Compound, Space group, System, Functional, Geometric slab thickness excluding atomic radii [angstrom], Minimum nearest-neighbour distance [angstrom]
LiC2HO2(010), P-1, slab thickness = 4.7 Å, DFT (PBEsol), 2.977, 1.094
LuHOSe, P21/m, "(100) surface, 5.1 Å film", HSE06 hybrid DFT, 3.647, 0.968